Computed values

silanol-terminated SiO2 (α-cristobalite, (101) face) with 4.9 single ≡Si–OH sites per nm², surface O atom (bonded to Si, and to Hf of the adsorbate; 0.3 Å below the adsorbate-free surface's top heavy atom) beside the adsorbed product of the step O-HfI3* + H2S → O-HfI2(SH)* + HI (earlier: HfI4 binds at O-H and loses I as HI), surface coverage 0.61 nm⁻² | r2SCAN on r2SCAN+rVV10 geometries (remark: the product may have lower forms) | ground-state q_Bader(O): -1.43 e | net Bader charge of the core-ionized oxygen atom, core-hole charge included: -0.83 e
clean monoclinic ZrO2(-111) slab, surface O atom (bonded to 3 Zr, and to Hf of the adsorbate; 0.4 Å below the adsorbate-free surface's top heavy atom) beside intact adsorbed Hf(NEtMe)4, surface coverage 0.75 nm⁻² | r2SCAN on r2SCAN+rVV10 geometries | ground-state q_Bader(O): -1.38 e | net Bader charge of the core-ionized oxygen atom, core-hole charge included: -0.85 e
hydroxylated monoclinic HfO2 (-111) facet with 2.3 terminal OH and 2.3 μ-OH groups per nm², surface O atom (bonded to 3 Hf, and to Hf of the adsorbate; 1.3 Å below the adsorbate-free surface's top heavy atom) beside the adsorbed product of the step O-Hf(NMe2)3* + H2O → O-Hf(NMe2)2(OH)* + HNMe2 (earlier: Hf(NMe2)4 binds at O-H and loses NMe2 as HNMe2), surface coverage 0.76 nm⁻² | r2SCAN on r2SCAN+rVV10 geometries (remark: the product may have lower forms) | ground-state q_Bader(O): -1.37 e | net Bader charge of the core-ionized oxygen atom, core-hole charge included: -0.83 e
bixbyite In2O3 (Ia-3), Ga on In's site next to a vacancy of In, charge -3, on the In site with 6 O at 2.18 Å and the In site with 6 O at 2.13 to 2.23 Å | DFT-r2SCAN | atoms-in-molecules (AIM) charge of one oxygen atom 3.2 Å from the defect's center: -1.26 e | atoms-in-molecules (AIM) charge of one oxygen atom 3.3 Å from the defect's center: -1.26 e | atoms-in-molecules (AIM) charge of one oxygen atom 3.7 Å from the defect's center: -1.30 e | average partial charge from Bader analysis of 2 indium atoms 3.8 Å away from the defect center: 1.93 e | atoms-in-molecules (AIM) charge of one oxygen atom 3.8 Å from the defect's center: -1.29 e | atoms-in-molecules (AIM) charge of one oxygen atom 4.3 Å from the defect's center: -1.26 e
a-InGaZnO4 with OH coverage of 6.9 nm⁻², surface O atom (bonded to 2 Ga and In, and to Zn of the adsorbate; 2.4 Å below the adsorbate-free surface's top heavy atom) beside intact adsorbed ZnCl2, surface coverage 0.86 nm⁻² | r2SCAN on r2SCAN+rVV10 geometries (remark: one small patch, and a learned potential made the glass; the surface is metastable, as it has a lower form; a bond of the surface opens) | ground-state q_Bader(O): -1.28 e | net Bader charge of the core-ionized oxygen atom, core-hole charge included: -0.81 e
corundum (aluminium oxide), C on the Al site complexed with an O self-interstitial, charge -1, atom: O with 1 C at 1.17 Å, part of the defect | DFT-r2SCAN | O Bader charge q (ground state): -1.13 e | shift in the QTAIM atomic charge of O from its value in the defect-free crystal: 0.54 e